{"formula": "1T'-MoTe2(001)/tetragonal TeO2(101) contact", "xc": "r2SCAN+rVV10 with HSE06 band edges", "remark": "this method failed a lab check: a barrier's change between two metals on one substrate", "n-type SBH [eV]": 1.73, "p-type SBH [eV]": 2.40}
{"formula": "Al0.3125Ga0.6875As/Zn0.5Cd0.5S0.5625Se0.4375 on GaAs(110)", "xc": "HSE06 with spin–orbit coupling", "hole barrier from the first layer into the second layer [eV]": 1.023, "calculated Eg(first layer) [eV]": 1.719, "calculated Eg(second layer) [eV]": 2.154}
{"formula": "fcc Al(100)/tetragonal InGaAs2(112) [zincblende (110)] contact", "xc": "r2SCAN+rVV10 with HSE06 band edges", "remark": "this method failed a lab check: a barrier's change between two metals on one substrate", "n-type SBH [eV]": -0.10, "p-type SBH [eV]": 0.66}
{"formula": "film of a-Si0.8Hf0.2O2 on Si", "xc": "r2SCAN with hybrid band edges", "remark": "a learned potential made the glass; this method failed its lab check", "conduction band offset (CBO, barrier for electrons) [eV]": 2.682, "valence band offset (VBO, barrier for holes) [eV]": 5.157}
{"formula": "Ni(111)/In2O3(0001) (corundum type) stack", "xc": "r2SCAN+rVV10 with HSE06 band edges", "n-type SBH [eV]": -0.10}
{"formula": "Cu(111)/Si3N4(0001) (β-silicon nitride type) stack", "xc": "r2SCAN+rVV10 with HSE06 band edges", "n-type SBH [eV]": 3.94}
{"formula": "MnSb/diamond(110) Schottky contact", "xc": "r²SCAN", "interface energy [J m-2]": 4.30}
{"formula": "tetragonal InGaP2(100) [zincblende (110)]/cubic ZrO2(110) interface", "xc": "r2SCAN+rVV10 with HSE06 band edges", "hole barrier from the film into the substrate [eV]": 3.24, "electron barrier from the substrate into the film [eV]": 0.02}
{"formula": "Ir(111)/ilmenite-structured ZnTiO3(10−14) stack", "xc": "r2SCAN+rVV10", "interfacial distance [angstrom]": 1.58}
{"formula": "film of hexagonal Pd2Ge(10-11) on cubic ScAuSn(110)", "xc": "r2SCAN+rVV10", "shortest interatomic distance across the interface [angstrom]": 2.60, "interface dipole potential [eV]": 0.22}
{"formula": "Sn(100)/rock salt-structured NaF(110) stack", "xc": "r2SCAN+rVV10 with HSE06 band edges", "n-type SBH [eV]": 3.62}
{"formula": "film of β-Mo2N(001) on rock-salt LiI(100)", "xc": "r2SCAN+rVV10", "remark": "this method failed a lab check: work of separation", "work of separation W_sep [J m-2]": 0.62}
{"formula": "Au(001)/HfO2(210) (polar orthorhombic hafnia type) stack", "xc": "r2SCAN+rVV10", "interfacial distance [angstrom]": 2.05}
{"formula": "Pm-3n W(111) on Fm-3m Cs2SnCl6(111)", "xc": "r2SCAN+rVV10", "remark": "this method failed a lab check: work of separation", "work of separation W_sep [J m-2]": 1.94}
{"formula": "crystalline TaYN2/a-Al2O3 interface, with 4.5 O/nm² at the interface", "xc": "r²SCAN", "remark": "a learned potential made the glass; this method failed its lab check", "gate electrode EWF [eV]": 3.841}
{"formula": "film of cubic LaRu2(100) on hexagonal GaN(11-20)", "xc": "r2SCAN+rVV10", "shortest interatomic distance across the interface [angstrom]": 1.95, "interface dipole potential [eV]": -1.48}
{"formula": "tetragonal CsAgO(101)/orthorhombic SrCaGe(101) interface", "xc": "r2SCAN+rVV10 with HSE06 band edges", "hole barrier from the film into the substrate [eV]": -2.55, "electron barrier from the substrate into the film [eV]": -0.67}
{"formula": "Ni3Si/Si(001) Schottky contact, with As segregated at the interface", "xc": "r²SCAN", "interface energy [J m-2]": 0.78}
{"formula": "P63/mmc MnSb(10-10) on Fd-3m ZnAl2S4(110)", "xc": "r2SCAN+rVV10", "remark": "this method failed a lab check: work of separation", "work of separation W_sep [J m-2]": 0.73}
{"formula": "F-43m BAs(110) on R-3c AlF3(01-12)", "xc": "r2SCAN+rVV10", "work of separation W_sep [J m-2]": 0.69, "shortest interatomic distance across the interface [angstrom]": 1.52, "interface dipole potential [eV]": -0.66}
{"formula": "InBi/Si(001) Schottky contact", "xc": "r2SCAN with HSE06 band edges", "remark": "this method failed its lab check", "n-type SBH [eV]": 0.86, "p-type SBH [eV]": 0.26}
{"formula": "Fd-3m LuRh2(111) on Pm-3m CoAl(111)", "xc": "r2SCAN+rVV10", "work of separation W_sep [J m-2]": 4.07, "shortest interatomic distance across the interface [angstrom]": 2.31, "contact potential [eV]": 0.47}
{"formula": "ErSb/SiGe(001) Schottky contact", "xc": "r²SCAN", "interface energy [J m-2]": 1.07}
{"formula": "single-layer h-BN in contact with Ti3C2Cl2", "xc": "r2SCAN+rVV10", "work per unit area to rigidly separate the interface [J m-2]": 0.274, "interlayer distance [angstrom]": 3.318, "contact work function [eV]": 4.536, "sheet-induced vacuum level shift [eV]": -0.046}